Q: What does HSE06 on a learned potential's paths give for Na migration by the interstitial mechanism in Na2MgAlF7 (Imma) (charge: 1, path: the easiest)?
A: The E_m is 0.16 eV.

Task: estimate the r²SCAN+U result for the (1 1 0) surface plane of CrTiMoO6 (P42nm) (top layer 3 O, then Cr2Ti2Mo2O6, from the bulk band edges).
Answer: ionization potential (IP) 6.47 eV

Q: What does DFT-HSE06 give for the (1 0 -1) surface plane of rubidium chlorochromate (P21/c) (top layer Cl, then half a plane of O, Cr (out of CrO), Rb (out of RbO), O (out of RbO), O (out of CrO), Cl, half a plane of O and CrO, from the bulk band edges)?
A: The ionization potential (IP) is 8.90 eV.

Q: What does DD-RSH-CAM give for the Mg_{Sc} defect in BiScTe3 (R3m)?
A: The charge-state transition level (0/1-) referenced to the VBM is 0.00 eV and the charge-state transition level (0/1-) under the CBM is 1.24 eV.

Q: What does DFT-HSE06 give for the Ge_{B} defect in silver metaborate (Cc) (remark: further charges may be stable)?
A: The charge-state transition level (0/1-) referenced to the VBM is 0.90 eV and the charge-state transition level (0/1-) under the CBM is 1.87 eV.

Q: What does r²SCAN with HSE06 band edges give for the Li_{Ca} defect in calcium tin oxide (R-3) (growth conditions giving the lowest defect formation energy)?
A: The energy of formation for net charge +1 with the electron chemical potential at the VBM is 1.84 eV, the energy of formation for net charge 0 with the electron chemical potential at the VBM is 1.94 eV and the energy of formation for net charge -1 with the electron chemical potential at the VBM is 3.22 eV.

Q: What does DFT-r2SCAN give for the (0 0 1) surface plane of Mn5SiB2 (I4/mcm) (top layer 2 Mn, then MnB2)?
A: The work function φ is 3.50 eV.

Task: estimate the r²SCAN with HSE06 band edges result for the Cr_{Sn} defect in AgSnO(PO4) (C2/c) (remark: further charges may be stable).
Answer: number of unpaired electrons per defect of charge 0 2 and number of unpaired electrons per defect of charge -1 3

Q: What does DFT-r2SCAN give for the (1 0 1) surface plane of rutile magnesium fluoride (P42/mnm) (top layer F, then Mg)?
A: The surface energy γ is 0.90 J m-2.

Q: What does DFT-HSE06 give for the (100) surface of MgAs2 (I4122) (ending in As over 2 Mg, from the bulk band edges)?
A: The CBM depth below vacuum is 4.42 eV.

Q: What does DFT-HSE06 give for the Cr_{Ga} defect in ordered Ga0.5Al0.5P (R3m)?
A: The charge-state transition level (1+/0) referenced to the VBM is 0.32 eV, the charge-state transition level (1+/0) under the CBM is 1.94 eV, the charge-state transition level (0/1-) referenced to the VBM is 1.16 eV, the charge-state transition level (0/1-) under the CBM is 1.10 eV, the charge-state transition level (1-/2-) referenced to the VBM is 2.19 eV and the charge-state transition level (1-/2-) under the CBM is 0.07 eV.

Q: What does DFT-HSE06 give for Se vacancy in 2H-MoSeS (P63mc)?
A: The charge-state transition level (0/1-) referenced to the VBM is 0.83 eV and the charge-state transition level (0/1-) under the CBM is 0.53 eV.

Task: estimate the r²SCAN with HSE06 band edges result for the Mg_{Si} defect in Na2MgSi5O12 clinopyroxene (Wyckoff position 2f (0.5, 0.85, 0.25), growth conditions most favorable for the defect) (remark: further charges may be stable).
Answer: energy of formation for net charge -1 with the electron chemical potential at the VBM 3.93 eV and energy of formation for net charge -2 with the electron chemical potential at the VBM 6.40 eV

Q: What does r²SCAN+rVV10 with HSE06 band edges give for the As_{Se} defect in AgInP2Se6 (P-31c)?
A: The free-to-bound emission linewidth at 300 K (hole capture in charge state -1) is 0.28 eV.

Q: What does RPA+ on r²SCAN's orbitals give for As_{i} diffusion in germanium (+1 charge state)?
A: The energy barrier for migration in three dimensions is 0.18 eV.

Task: estimate the DFT-r2SCAN result for the (1 1 1) surface plane of AuBe (P213) (top layer half a plane of Au, then Be).
Answer: work function φ 4.72 eV